Calculated properties

Q: What does r²SCAN ΔSCF on r²SCAN+rVV10 geometries give for a C atom (bonded to 2 H, C and P) of intact adsorbed BuPO3H2 on adsorbate-free Cu (111) facet (coverage 0.67 per nm²) (remark: its lab check passed, but had no case like this)?
A: The binding energy of the C 1s photoemission line (zero at the Fermi level, calibrated using one measured line) is 285.12 eV.

Q: What does PBEsol ΔSCF on r²SCAN+rVV10 geometries give for a C atom (in a molecule with no bond to the surface; bonded to 3 H and N; one of 8 alike) of intact adsorbed Mo(NMe2)4 on hydroxylated α-cristobalite SiO₂(101) (single silanols, 4.9 OH/nm²) (coverage 0.61 per nm²) (remark: its lab check passed, but had no case like this)?
A: The EB(C 1s) (adsorbate-free surface E_vac = 0, calibrated to one experimental line) is 290.60 eV.

Q: What does HSE06 ΔSCF on r²SCAN+rVV10 geometries give for a C atom (in C4H13AlN; bonded to 2 H, N and C) of the adsorbed product of the step O-H* + AlH3(NEtMe2) → O-AlH2(NEtMe2)* + H2 on hydroxylated alpha-phase Al₂O₃ (0001) with 15.3 × 10¹⁴ bridging OH groups per cm² (coverage 0.73 per nm²) (remark: its lab check passed, but had no case like this; the product may have lower forms)?
A: The EB(C 1s) (adsorbate-free surface E_vac = 0, calibrated to one experimental line) is 290.27 eV.

Task: estimate the HSE06 ΔSCF on r²SCAN+rVV10 geometries result for a C atom (in C4H10AlO; bonded to 3 H and Al) of the adsorbed product of the step O-H* + AlMe2(OiPr) → O-AlMe(OiPr)* + CH4 on hydroxyl-covered monoclinic ZrO₂(001) with a bridging OH density of 7.5 × 10¹⁴ cm⁻² (coverage 0.93 per nm²) (remark: its lab check passed, but had no case like this; the product may have lower forms).
Answer: EB(C 1s) (adsorbate-free surface E_vac = 0, calibrated to one experimental line) 288.23 eV

Task: estimate the r²SCAN ΔSCF on r²SCAN+rVV10 geometries result for a C atom (in C7H11HfN; bonded to 3 H and N; one of 2 alike) of the adsorbed product of the step O-H* + O-Hf(C5H5)(NMe2)2* → (O)2Hf(C5H5)(NMe2)* + HNMe2 (earlier: HfCp(NMe2)3 binds at O-H and loses NMe2 as HNMe2) on hydroxyl-covered monoclinic HfO₂(001) with a bridging OH density of 7.6 × 10¹⁴ cm⁻² (coverage 0.95 per nm²) (remark: its lab check passed, but had no case like this; the product may have lower forms).
Answer: EB(C 1s) (adsorbate-free surface E_vac = 0, calibrated to one experimental line) 290.25 eV

Q: What does r²SCAN ΔSCF on r²SCAN+rVV10 geometries give for a C atom (bonded to O and 2 C, and to N of the surface; one of 2 alike) of intact adsorbed hexafluoroacetylacetone (enol) on bare β-Si3N4(0001) (coverage 0.67 per nm²) (remark: its lab check passed, but had no case like this; the surface is metastable, as it has a lower form; at best metastable, as a reacted form is lower)?
A: The EB(C 1s) (adsorbate-free surface E_vac = 0, calibrated to one experimental line) is 294.04 eV.